1. α-cristobalite SiO2 (101) with silanol number α_OH = 4.9 nm⁻² (single silanols), surface O atom (bonded to Si, and to Hf of the adsorbate; 0.3 Å below the adsorbate-free surface's top heavy atom) beside the adsorbed product of the step O-Hf(C5H5)(NMe2)2* + H2S → O-Hf(C5H5)(NMe2)(SH)* + HNMe2 (earlier: HfCp(NMe2)3 binds at O-H and loses NMe2 as HNMe2), coverage 0.61 per nm²: PBEsol ΔSCF on r2SCAN+rVV10 geometries (remark: its lab check passed, but had no case like this; the product may have lower forms) O 1s XPS peak position on a binding-energy scale zeroed at the adsorbate-free surface's vacuum level and calibrated with one measured line 536.74 eV, O 1s core-level shift with respect to the substrate line -1.21 eV